Calculated properties

Calculations on a (0 1 0)-oriented SnSeTe surface (Pnma) (d_slab = 6.0 Å) with r²SCAN yield an electron affinity of 4.4 eV.

Calculations on Hg4S3Se (Pmn21) with r²SCAN yield a lattice constant a of 8.485 Å, a lattice constant b of 7.351 Å, a lattice constant c of 6.936 Å, a density of 7.504 g/cm³, a mean distance to the nearest neighbour of 2.583 Å and a mean distance from Se to its 4 nearest neighbours of 2.676 Å.

Calculations on a (11-20)-oriented PdNi2InSb surface (P3m1) (d_slab = 8.4 Å) with GGA-PBEsol yield a density of states within about 0.2 eV of the Fermi level of 0.616 states/eV per atom.

With N12, we obtain for the point defect B_N in Ti2InN MAX phase (1 out of 8) a density of states within about 0.4 eV of the Fermi level of 0.525 states/eV per atom.